{"compound": "Zr5Ru4Cu", "space_group": "P4/mmm", "system": "(101) surface, 12.6 Å film", "method": "DFT-LDA", "density of electronic states g(E) within roughly 0.2 eV on either side of the Fermi level [states/eV per atom]": 0.665}
{"compound": "ZnNiPtHf", "space_group": "I-4m2, #119", "system": "(100)-oriented surface, 4.0 Å film", "method": "hybrid DFT (HSE06)", "density of electronic states g(E) within roughly 0.2 eV on either side of the Fermi level [states/eV per atom]": 0.348}
{"compound": "TiZr2Se3Te3", "space_group": "Cm, #8", "system": "two-dimensional structure, 2 layers", "method": "r2SCAN+D3(BJ)+SOC", "density of electronic states g(E) within roughly 0.2 eV on either side of the Fermi level [states/eV per atom]": 0.215}
{"compound": "IrHf4As", "space_group": "P4/mcc, #124", "system": "(101)-oriented surface, 4.2 Å film", "method": "MS-PBEl", "density of electronic states g(E) within roughly 0.2 eV on either side of the Fermi level [states/eV per atom]": 0.978}
{"compound": "Al2MoTi3", "space_group": "P-3m1, #164", "system": "(11-20)-oriented surface, 8.9 Å film", "method": "r2SCAN+rVV10", "density of electronic states g(E) within roughly 0.2 eV on either side of the Fermi level [states/eV per atom]": 0.901}
{"compound": "Eu", "space_group": "P63/mmc, #194", "system": "(10-10)-oriented surface, 9.9 Å film", "method": "hybrid DFT (HSE06)", "density of electronic states g(E) within roughly 0.2 eV on either side of the Fermi level [states/eV per atom]": 0.816, "DOS spin polarization near EF [%]": 11.92, "highest spin magnetic moment among all atomic sites [μ_B]": 7.596}
{"compound": "Rh2FeTi3", "space_group": "P4/mmm, #123", "system": "(110)-oriented surface, 6.2 Å film", "method": "DFT (r2SCAN)", "remark": "doubtful", "density of electronic states g(E) within roughly 0.2 eV on either side of the Fermi level [states/eV per atom]": 0.813}
{"compound": "Al3Ni2CoZr3", "space_group": "P-62m, #189", "method": "hybrid DFT (HSE06)", "density of electronic states g(E) within roughly 0.2 eV on either side of the Fermi level [states/eV per atom]": 0.472}
{"compound": "CaNiAl", "system": "(010) film, about 8 Å thick (on the ordered crystal's own axes)", "method": "DFT (r2SCAN)", "density of electronic states g(E) within roughly 0.2 eV on either side of the Fermi level [states/eV per atom]": 0.429}
{"compound": "SnInY4C2", "space_group": "P-6m2, #187", "system": "(11-20)-oriented surface, 7.1 Å film", "method": "vdW-DF2", "remark": "doubtful", "density of electronic states g(E) within roughly 0.2 eV on either side of the Fermi level [states/eV per atom]": 0.591}
{"compound": "Sc2SbTe", "space_group": "P4/mmm, #123", "system": "(110)-oriented surface, 5.8 Å film", "method": "BEEF-vdW", "density of electronic states g(E) within roughly 0.2 eV on either side of the Fermi level [states/eV per atom]": 0.678}
{"compound": "Ga4Mn5V", "space_group": "P4/mmm, #123", "method": "DFT (PBEsol)", "density of electronic states g(E) within roughly 0.2 eV on either side of the Fermi level [states/eV per atom]": 0.687, "DOS spin polarization near EF [%]": -37.43, "Voigt–Reuss–Hill shear modulus [GPa]": 63.97, "VRH-averaged elastic modulus E [GPa]": 167.4, "elastic tensor component C11 [GPa]": 275.0, "elastic tensor component C12 [GPa]": 109.7}
{"compound": "PdNb8", "system": "(001) surface slab, about 14 Å thick ({110} on the underlying cubic axes), with Ta for the outermost Nb", "method": "DFT (PBEsol)", "density of electronic states g(E) within roughly 0.2 eV on either side of the Fermi level [states/eV per atom]": 1.058}
{"compound": "MoTaSi", "space_group": "P-62m, #189", "system": "(10-10)-oriented surface, 11.9 Å film", "method": "DFT (PBEsol)", "density of electronic states g(E) within roughly 0.2 eV on either side of the Fermi level [states/eV per atom]": 0.546}
{"compound": "Sc2Se", "space_group": "P63/mmc, #194", "system": "(10-11)-oriented surface, 8.9 Å film", "method": "r2SCAN+SOC", "density of electronic states g(E) within roughly 0.2 eV on either side of the Fermi level [states/eV per atom]": 1.044}
{"compound": "TaTiSi2", "system": "(11-20) film, about 7 Å thick ({110} on the underlying cubic axes), with Ge for the outermost Si", "method": "DFT (PBEsol)", "density of electronic states g(E) within roughly 0.2 eV on either side of the Fermi level [states/eV per atom]": 0.806, "DOS spin polarization near EF [%]": 7.40, "highest spin magnetic moment among all atomic sites [μ_B]": 0.163}
{"compound": "VGeSb", "system": "(100) surface slab, about 7 Å thick (on the ordered crystal's own axes)", "method": "hybrid DFT (HSE06)", "density of electronic states g(E) within roughly 0.2 eV on either side of the Fermi level [states/eV per atom]": 0.212, "DOS spin polarization near EF [%]": -61.25, "highest spin magnetic moment among all atomic sites [μ_B]": 2.080}
{"compound": "TiMn2Se4", "space_group": "Cm, #8", "method": "DFT-LDA", "density of electronic states g(E) within roughly 0.2 eV on either side of the Fermi level [states/eV per atom]": 0.618, "DOS spin polarization near EF [%]": 1.68, "highest spin magnetic moment among all atomic sites [μ_B]": 4.424}
{"compound": "AlIr2Mo", "space_group": "P4/mmm, #123", "system": "(110)-oriented surface, 8.0 Å film", "method": "WC", "density of electronic states g(E) within roughly 0.2 eV on either side of the Fermi level [states/eV per atom]": 0.768}
{"compound": "Ba3Mg2", "space_group": "P4/mmm", "system": "(101) surface, 8.4 Å film", "method": "MS-PBEl", "remark": "doubtful", "density of electronic states g(E) within roughly 0.2 eV on either side of the Fermi level [states/eV per atom]": 1.214}
{"compound": "Heusler InPd2Mn", "system": "(110)-oriented surface, 8.9 Å film", "method": "DFT (r2SCAN)", "density of electronic states g(E) within roughly 0.2 eV on either side of the Fermi level [states/eV per atom]": 0.449, "highest spin magnetic moment among all atomic sites [μ_B]": 4.451}
{"compound": "IrSc2O6", "space_group": "P42/mnm, #136", "system": "(001)-oriented surface, 18.7 Å film", "method": "HSEsol+SOC", "density of electronic states g(E) within roughly 0.2 eV on either side of the Fermi level [states/eV per atom]": 0.354}
{"compound": "AlCuZr", "space_group": "P-62m, #189", "system": "(10-10)-oriented surface, 11.3 Å film", "method": "hybrid DFT (HSE06)", "density of electronic states g(E) within roughly 0.2 eV on either side of the Fermi level [states/eV per atom]": 0.622}
{"compound": "SnGaAu3", "space_group": "P21/m, #11", "system": "(010)-oriented surface, 4.2 Å film", "method": "WC", "density of electronic states g(E) within roughly 0.2 eV on either side of the Fermi level [states/eV per atom]": 0.361}
{"compound": "ScTi2PtN", "space_group": "I4/mcm", "system": "(100) surface, 8.5 Å film", "method": "hybrid DFT (HSE06)", "density of electronic states g(E) within roughly 0.2 eV on either side of the Fermi level [states/eV per atom]": 0.261}
{"compound": "Pt4CoFe3", "space_group": "P4/mmm, #123", "system": "(110)-oriented surface, 7.6 Å film", "method": "HISS", "remark": "doubtful: the cells may be in different spin or electronic states, so their differences needn't come from the stated change", "density of electronic states g(E) within roughly 0.2 eV on either side of the Fermi level [states/eV per atom]": 0.269, "DOS spin polarization near EF [%]": -36.42, "highest spin magnetic moment among all atomic sites [μ_B]": 3.604}
{"compound": "Ti2Ta2Zn", "space_group": "Fmmm", "system": "(010) surface, 6.5 Å film", "method": "hybrid DFT (HSE06)", "density of electronic states g(E) within roughly 0.2 eV on either side of the Fermi level [states/eV per atom]": 0.893}
{"compound": "AlCuW", "space_group": "P3112, #151", "method": "rMS-RPBEl", "density of electronic states g(E) within roughly 0.2 eV on either side of the Fermi level [states/eV per atom]": 0.606}
{"compound": "Zr2Mg", "space_group": "C2/m, #12", "system": "(10-11)-oriented surface, 5.5 Å film", "method": "MGGAC", "density of electronic states g(E) within roughly 0.2 eV on either side of the Fermi level [states/eV per atom]": 0.791}
{"compound": "CoAg3Zn4", "space_group": "P4/mmm", "system": "(110) surface, 4.0 Å film", "method": "DFT (r2SCAN)", "density of electronic states g(E) within roughly 0.2 eV on either side of the Fermi level [states/eV per atom]": 0.338, "DOS spin polarization near EF [%]": -8.03, "highest spin magnetic moment among all atomic sites [μ_B]": 1.921}
{"compound": "Ag2Pd5Sc", "space_group": "I4/mmm, #139", "system": "(100)-oriented surface, 9.9 Å film", "method": "r2SCAN+D3(BJ)", "density of electronic states g(E) within roughly 0.2 eV on either side of the Fermi level [states/eV per atom]": 0.445}
{"compound": "WReS3Se", "space_group": "Cm", "method": "HSE06+D3(BJ)", "density of electronic states g(E) within roughly 0.2 eV on either side of the Fermi level [states/eV per atom]": 0.341}